Q: What does HSE06 give for the (110) surface of chalcopyrite AgGaSe2 (I-42d) (ending in Se over AgGa, from the bulk band edges)?
A: The E_vac − E_CBM is 4.57 eV.

Q: What does r2SCAN+rVV10 give for the AgMgInSe3 (010) surface (Cm) (outermost layer AgMgInSe3, subsurface AgMgInSe3, from the bulk band edges)?
A: The E_vac − E_CBM is 4.81 eV.

Q: What does HSE06 give for the Cr2(SO4)3 (10-14) surface (R-3) (outermost layer O, subsurface CrO2, from the bulk band edges)?
A: The E_vac − E_CBM is 3.72 eV.

Q: What does r2SCAN give for the RbScO2 (10-11) surface (R-3m) (outermost layer a half layer of Rb, subsurface O, from the bulk band edges)?
A: The E_vac − E_CBM is -1.44 eV.

Task: estimate the r2SCAN result for the (111) surface of Bi2Pt2O7 (Fd-3m) (ending in 3 O over O, from the bulk band edges).
Answer: E_vac − E_CBM 4.86 eV

Q: What does HSE06 give for the Zr2Ni2InSb (001) surface (I-42d) (outermost layer a half layer of Ni, subsurface Zr2InSb, from the bulk band edges)?
A: The E_vac − E_CBM is 3.85 eV.

Task: estimate the HSE06 result for the (10-14) surface of NaN3 (R-3m) (ending in N over NaN, from the bulk band edges).
Answer: E_vac − E_CBM 1.01 eV

Q: What does HSE06 give for the Ag2O3 (111) surface (Fdd2) (outermost layer O, subsurface Ag, from the bulk band edges)?
A: The E_vac − E_CBM is 5.78 eV.

Task: estimate the r2SCAN result for the Ag2InBSe4 (101) surface (I-4) (outermost layer Se, subsurface B, Se and In, from the bulk band edges).
Answer: E_vac − E_CBM 4.80 eV

Q: What does HSE06 give for the Cu(BF4)2 (100) surface (C2/m) (outermost layer F, subsurface B, F and 2 F, from the bulk band edges)?
A: The E_vac − E_CBM is 6.87 eV.

Task: estimate the r2SCAN+rVV10 result for the Sc(NH3)Br3 (101) surface (P-1) (outermost layer H, subsurface H and Br, from the bulk band edges).
Answer: E_vac − E_CBM 3.52 eV

Task: estimate the r2SCAN result for the CsNdP4O12 (10-1) surface (P21) (outermost layer a half layer of O, subsurface 2 O, a half layer of O and NdP, from the bulk band edges) (remark: 4f levels left out).
Answer: E_vac − E_CBM 2.12 eV

Task: estimate the HSE06 result for the CsMgH3 (10-11) surface (R-3m) (outermost layer CsH, subsurface Cs, from the bulk band edges).
Answer: E_vac − E_CBM 0.16 eV

Q: What does HSE06 give for the AgCuIn2Te2Se2 (110) surface (C2) (outermost layer Ag, subsurface Se, from the bulk band edges)?
A: The E_vac − E_CBM is 4.62 eV.

Task: estimate the r2SCAN result for the B1 YN (110) surface (outermost layer YN, subsurface YN, from the bulk band edges).
Answer: E_vac − E_CBM 2.63 eV

Task: estimate the HSE06 result for the AgInAl4Te8 (100) surface (C2) (outermost layer Te (out of AlTe2), subsurface AlTe (out of AlTe2) and Te, from the bulk band edges).
Answer: E_vac − E_CBM 4.54 eV